Calculated properties

Within r2SCAN meta-GGA, tetragonal In₃CuP₂S₂ (P4̄m2) is found to have a ΔHf of -0.49 eV per atom.
tetragonal Mn₂SrAs₂ (I4/mmm) was studied in r2SCAN meta-GGA, where its compression modulus equals 51 GPa.
Experimentally, GaP (F-43m) has a surface energy of 0.94 J/m² ((110) face, fracture energy, fracture experiments). Within r2SCAN meta-GGA, the (213̄0) surface plane of wurtzite GaP is found to have a surface energy of 0.81 J m-2.
monoclinic ZnLiCsO₂ (C2/c) was studied in AFQMC on cohesion (against r²SCAN), where its auxiliary-field quantum Monte Carlo correction to the cohesive energy equals 0.02 eV per atom.
Within r2SCAN meta-GGA, the (1 1 0) surface plane of tetragonal CuNi₃ (I4/mmm) is found to have a surface energy of 2.35 J m-2.
Within r²SCAN+U, K3MgCo2F9 (P4/mmm) is found to have a compression modulus of 81 GPa.
orthorhombic MoYO₃ (Pnma) was studied in r²SCAN+U, by a search for non-collinear orders, where its total magnetic moment allowing for noncollinear order equals 0.00 μB per formula unit.
Ca2PN3 (Cmce) was studied in r2SCAN meta-GGA, where its net spin moment equals 0.00 μB per atom.